Calculated properties

* Li₄PdCdIn₂ (R3m, No. 160), neutral vacancy on the Cd sublattice (V_Cd), 32-atom simulation cell, with respect to the elemental phases: GGA-PBEsol (remark: doubtful: it includes the strain energy of another functional's geometry) energy of formation 1.18 eV